{"compound": "HfSn3S6Se2", "system": "sheet", "method": "PBEsol", "electron affinity [eV]": 5.8}
{"compound": "rhombohedral GeBiSbTe4", "space_group": "R3m", "system": "sheet, layer count 1", "method": "LDA", "remark": "doubtful", "electron affinity [eV]": 5.0}